Computed values

r²SCAN predicts that a Ga atom occupying an In lattice site (Ga_In) in c-In2O3 (In(S6) site, q = 0) has a Ga self-force constant along the softest principal axis of 9.4 eV/Å², a middle eigenvalue of the on-site force-constant matrix of Ga of 13.9 eV/Å² and an on-site IFC of Ga (stiffest axis) of 13.9 eV/Å².
HSE predicts that Ga on Zr's site in monoclinic ZrO2 (P21/c) (charge -1) has a Ga self-force constant along the softest principal axis of 9.6 eV/Å², a middle eigenvalue of the on-site force-constant matrix of Ga of 11.2 eV/Å² and an on-site IFC of Ga (stiffest axis) of 15.2 eV/Å².